Computed values

crystal & space group & method & E$_g$^dir − E$_g$ (DD-r2SCANH) [eV] \\
\hline
Al$_2$Ba$_4$NaB$_8$O$_{18}$Br$_3$ & P4$_2$nm, #102 & DD-r²SCANH with spin-orbit coupling & 0.00 \\